Calculated properties

According to HISS+SOC, Rb3AuI2 (space group I4/mmm) has a bulk modulus B$_0$ of 10 GPa.

According to GGA-PBEsol, orthorhombic Ag$_5$Ir (space group Cmmm) has a bulk modulus B$_0$ of 147 GPa.

According to PET-OMat-S (machine-learned potential), cubic InTi$_3$B (space group Pm$\bar{3}$m) has a bulk modulus B$_0$ of 125 GPa.

According to SevenNet-l3i5 (machine-learned potential), Ca3Al3Si2NbO14 (space group P321) has a bulk modulus B$_0$ of 100 GPa.

According to HSE, trigonal Ti$_2$VSiC$_4$ (space group P3m1) has a bulk modulus B$_0$ of 201 GPa.

At the PET-OMat-S (machine-learned potential) level, tetragonal PdMgSrGe$_2$ (space group I$\bar{4}$m2) shows a bulk modulus B$_0$ of 61 GPa.

At the MACE-MPA-0 (machine-learned potential) level, tetragonal Ga$_2$Ir$_2$La (space group I4/mmm) shows a bulk modulus B$_0$ of 106 GPa.

According to GGA-PBEsol, tetragonal AuTi$_2$ (space group I4/mmm) has a bulk modulus B$_0$ of 150 GPa.

At the r²SCAN level, rhombohedral ordered In$_{0.6}$Ga$_{0.4}$P$_{0.6}$As$_{0.4}$ (space group R3m) shows a bulk modulus B$_0$ of 68 GPa.

At the MACE-MPA-0 (machine-learned potential) level, orthorhombic ZnNb$_2$Ti$_3$ (space group Cmmm) (remark: doubtful: it relaxed to a cell whose proportions differ from the given one's by over 8%) shows a bulk modulus B$_0$ of 106 GPa.

At the GGA-PBEsol level, tetragonal Fe$_6$TiTa$_3$Sc$_2$ (space group I4mm) shows a bulk modulus B$_0$ of 190 GPa.

At the GGA-PBEsol level, monoclinic AlPt$_2$Co$_2$ (space group C2/m) shows a bulk modulus B$_0$ of 221 GPa.